First-principles data

Formula, System, Method, Remark, "Infrared intensity (per cell, field normal to the surface) [km/mol]"
α-cristobalite SiO2(101) with 4.9 single silanols per nm², "band of the bend of OH bonded to Si (mixed with the Si-O stretch of OH bonded to Si; motion of the slab's own bonds; the higher in wavenumber of 2 such; one mode per cell) at the reacting site before the step O-MoOCl3* + H → O-MoOCl2* + HCl (earlier: MoOCl4 binds at O-H and loses Cl as HCl), 1.6 nm² cell", r2SCAN+rVV10, not checked against measurements, 30